crystal, case, theory, remark, "log10 of the net rate per site in s⁻¹, ignoring competing reactions (150 °C)", "log10 of the net rate per site in s⁻¹, ignoring competing reactions (250 °C)", "log10 of the net rate per site in s⁻¹, ignoring competing reactions (350 °C)", "log10 of the net rate per site in s⁻¹, ignoring competing reactions (450 °C)"
amorphous SiO₂ surface with an OH density of 4.1 nm⁻², "reaction O-H* + Si2H6 → O-SiH3* + SiH4, cell footprint 1.45 nm², gas pressure set to 10 Pa", transition-state theory on rev-vdW-DF2//r2SCAN+rVV10, this method missed its lab check on sticking probabilities; a higher saddle may lie on the way; an unconfirmed saddle; one patch of a glass that a learned potential made; the slab has a lower form; with estimated vibrations, -15.4, -12.4, -10.3, -8.8